| Formula | Space group | System | Method | Remark | Result |
|---|---|---|---|---|---|
| HfO2 on In2O3 (both amorphous) | - | Hf atom (bonded to 6 O at 2.02 to 2.23 Å; 3.3 Å from the defect's centre; 0.6 Å into the amorphous HfO2 from the interface) at an O vacancy with added N (charge +5; 1.6 Å into the amorphous In2O3 from the interface) in a stack | HSE06 ΔSCF | atoms' shifts narrowly missed their lab check; one small model of the interface; includes a wider rearrangement of the stack; atoms move off their sites; the frozen core made Hf's shifts 21% too large in test molecules | core-level Hf 4f binding-energy shift (relative to the mean line inside the amorphous HfO2 without the defect) 0.60 eV |
| gas-phase dissociation Co(CO)(NO)(py)⁺ → Co(CO)(NO)⁺ + pyridine | - | py: pyridine | ωB97M-V//ωB97X-D3(BJ) | not checked against measurements; spin-contaminated | dissociation energy at 0 K 2.26 eV |
| rhombohedral LaAlO3 | R-3c | interstitial Ag | r2SCAN | the spin is unsure; a lower state may be missing | unpaired electrons (charge +3) 0.0; unpaired electrons (charge +2) 1; unpaired electrons (charge +1) 0.0; local moment on the Ag atom (charge +2, in its PAW sphere) 0.33 μB |
| cubic yttria | - | Si–Zr defect pair (Si_Y–Zr_Y), most stable geometry for each charge state | r2SCAN | the supercell may bias an open shell's anisotropy; not checked against measurements | lowest principal value of the elastic dipole (positive if it expands the crystal) (charge -1, Fermi level at the valence band top) -8.8 eV; middle principal value of the elastic dipole (positive if it expands the crystal) (charge -1, Fermi level at the valence band top) 2.9 eV; highest principal value of the elastic dipole (positive if it expands the crystal) (charge -1, Fermi level at the valence band top) 4.7 eV |